Sc4ZrN5 (scandium zirconium nitride) (#139) by DFT-PBEsol => volume 11.3 Å³/atom
Gd2YAl3Si2O10N2 (#88) by DFT (r2SCAN) (remark: the magnetic order is undecided) => largest atomic moment 6.86 μB, magnetisation 0.00 T, lead of parallel spins over the best other order 0.0 meV per magnetic atom